We ran GGA-PBEsol on W3Mo2Si10 [C2/m] (-1% uniaxial strain along [001]) and found that its D(E) averaged from about 0.4 eV below to about 0.4 eV above EF is 0.123 states/eV per atom, its E_strain is 1.840 meV/atom and its uniaxial stress σ (positive in tension) is -4.311 GPa.
When SnInAg9Sb [P4mm, No. 99] (uniaxial strain ∥ [110]: +2.4%) is calculated with GGA-PBE, the D(E) averaged from about 0.4 eV below to about 0.4 eV above EF is 0.316 states/eV per atom, the E_strain is 2.427 meV/atom and the uniaxial stress σ (positive in tension) is 1.586 GPa.
When WSTe [P3m1] is calculated with r2SCAN+rVV10, the D(E) averaged from about 0.4 eV below to about 0.4 eV above EF is 0.383 states/eV per atom.
We ran r²SCAN on RuSr2O4 [Fmmm, No. 69] and found that its D(E) averaged from about 0.4 eV below to about 0.4 eV above EF is 0.464 states/eV per atom.
When Al4B2N3P3 [P3m1, No. 156] is calculated with LDA, the D(E) averaged from about 0.4 eV below to about 0.4 eV above EF is 0.186 states/eV per atom.
When NbZrO4 [P21212, No. 18] is calculated with r²SCAN (remark: doubtful: a missing or small moment may come from starting with too little spin, or none), the D(E) averaged from about 0.4 eV below to about 0.4 eV above EF is 0.471 states/eV per atom.
We ran GGA-PBEsol on Cu5Mo [R-3c, No. 167] (under biaxial strain of +3% in the (0001) plane, other dimensions fixed) and found that its D(E) averaged from about 0.4 eV below to about 0.4 eV above EF is 0.820 states/eV per atom, its E_strain is 29.02 meV/atom and its ⟨σ∥⟩ (tension positive) is 11.37 GPa.
We ran GGA-PBEsol on NbTiSi4 [Pmma, No. 51] (under biaxial strain of -4.5% in the (001) plane, other dimensions fixed) and found that its D(E) averaged from about 0.4 eV below to about 0.4 eV above EF is 0.318 states/eV per atom, its E_strain is 90.27 meV/atom and its ⟨σ∥⟩ (tension positive) is -25.05 GPa.